{"compound": "ordered Hf0.5Zr0.5S0.75Se1.25", "space_group": "P3m1", "system": "(0001)-plane biaxial strain: +3%, cell clamped out of plane", "method": "rev-vdW-DF2", "energy relative to the unstrained cell [meV/atom]": 19.66, "mean in-plane stress, positive in tension [GPa]": 4.125}
{"compound": "Al4P3As", "space_group": "P-4m2", "system": "-1% biaxial strain in the (001) plane", "method": "r2SCAN meta-GGA", "energy relative to the unstrained cell [meV/atom]": 1.822, "mean in-plane stress, positive in tension [GPa]": -1.394}
{"compound": "AgAlMg2Se4", "space_group": "I-42m", "system": "(001) biaxial strain, ε = +0.8%", "method": "DFT (PBEsol)", "energy relative to the unstrained cell [meV/atom]": 0.461, "mean in-plane stress, positive in tension [GPa]": 0.366}
{"compound": "ordered TlI0.5Cl0.5", "space_group": "Amm2", "system": "(001) biaxial strain, ε = +0.5%", "method": "DFT-LDA", "energy relative to the unstrained cell [meV/atom]": 0.290, "mean in-plane stress, positive in tension [GPa]": 0.278}
{"compound": "Br2ClI3Rb2Zr", "space_group": "Cm", "system": "+2% [001] uniaxial strain", "method": "r2SCAN meta-GGA", "energy relative to the unstrained cell [meV/atom]": 0.765, "uniaxial stress, positive in tension [GPa]": 0.299}
{"compound": "As5BGa4", "space_group": "I-4m2", "system": "+1% [100] uniaxial strain", "method": "DFT (PBEsol)", "energy relative to the unstrained cell [meV/atom]": 0.801, "uniaxial stress, positive in tension [GPa]": 1.235}
{"compound": "hexagonal MoTe2", "system": "(0001) biaxial strain, ε = -1%", "method": "rev-vdW-DF2", "energy relative to the unstrained cell [meV/atom]": 2.790, "mean in-plane stress, positive in tension [GPa]": -1.559}
{"compound": "Mg2CdZnSe4", "space_group": "Cm", "system": "+1.6% biaxial strain in the (001) plane, other dimensions held", "method": "DFT (PBEsol)", "energy relative to the unstrained cell [meV/atom]": 4.519, "mean in-plane stress, positive in tension [GPa]": 1.708}